## hydroxylated m-HfO2(-111) surface with terminal OH, bridging OH and H2O coverages of 2.3, 2.3 and 2.3 nm⁻², C atom (in C2H6Al; bonded to 3 H and Al; C-Al 1.96 Å) of the adsorbed product of the step O-H* + AlMe3 → O-AlMe2* + CH4, adsorbed at a surface density of 0.76 × 10¹⁴ per cm²
r2SCAN+rVV10 results
remark: the product may have lower forms
shortest bond length C-H: 1.09 Å
longest bond length C-H: 1.10 Å
height above the adsorbate-free surface's top heavy atom: 2.4 Å

## Ru(0001) surface with a 1/4 ML p(2×2) oxygen adlayer in hcp hollow sites, C atom (bonded to 2 H, O and C; one of 3 alike) of intact adsorbed (3-aminopropyl)triethoxysilane, adsorbed at a surface density of 0.57 × 10¹⁴ per cm²
r2SCAN+rVV10 results
shortest bond length C-H: 1.09 Å
longest bond length C-H: 1.10 Å
bond length C-O: 1.44 Å
bond length C-C: 1.51 Å
height above the adsorbate-free surface's top heavy atom: 3.7 Å